Simulation summary

Within r2SCAN+rVV10, tetragonal MgMnTe2 (112) in P-4m2, no. 115 is found to have an ionization energy of 5.85 eV.